The reaction GeH4(g) + Cl* → H* + GeH3Cl(g) (exchange with a surface group; the two bonds swap partners) at a surface Si atom on Cl/Si(001)-(2×1) with ε∥ = +1.5% (2.44 nm² simulation cell) was studied in RPBE//r²SCAN+rVV10 (remark: not checked against measurements), where its activation barrier (from the adsorbed state) equals 2.04 eV, its transition-state energy (relative to the separated reactants) equals 2.13 eV, its reverse barrier (from the adsorbed products) equals 1.20 eV and its overall barrier (largest rise from any state to a later one, desorption included) equals 2.13 eV. The etch step (*O)2Si(OH)2 + HF(g) → (*O)SiF(OH)2 + *OH (HF breaking the Si-O back bond; once the site has reacted with 1 H2O) on α-cristobalite SiO2(101) with 4.9 single silanols per nm² (1.63 nm² cell) was studied in RPBE//r²SCAN+rVV10 (remark: r2SCAN+rVV10 missed its lab check on barriers), where its activation barrier (from the adsorbed state) equals 1.42 eV, its transition-state energy (relative to the separated reactants) equals 1.03 eV and its reverse barrier equals 1.08 eV. Within rev-vdW-DF2//r²SCAN+rVV10, the reaction PH3(g) + Cl* → PH2* + HCl(g) (exchange with a surface group; the two bonds swap partners) at a surface Ge atom next to Si on chlorine-covered silicon (001) 2×1 surface (2.36 nm² simulation cell) (remark: not checked against measurements) is found to have an activation barrier (from the adsorbed state) of 0.67 eV, a transition-state energy (relative to the separated reactants) of 0.54 eV and a reverse barrier (from an intermediate) of 0.28 eV.